First-principles data

monoclinic YLuTi2N2O4 in C2
functional: DFT (r2SCAN)
mean bond length at the Y site for 5-fold coordination: 2.333 Å
mean bond length at the Lu site for 5-fold coordination: 2.269 Å